Calculated properties

## Mn7Co (Im-3m)
r²SCAN results
volume: 14.0 Å³/atom

## CuPt6Te(111) slab (No. 225)
r²SCAN+rVV10 results
surface energy: 1.20 J/m2

## BiNaSTe (No. 129)
HSE results
calculated least direct gap: 1.14 eV
calculated band gap with spin-orbit coupling: 0.27 eV

## Al4Co2MnNi (No. 166)
r²SCAN results
net moment: 0.67 μB/atom